Simulation summary

Crystal & Space group & Method & Im ε_inter at ħω = 3 eV & Im ε_inter at ħω = 5 eV \\
\hline
PtMg₂ & Pnma & r2SCAN & 8.0 & 3.8 \\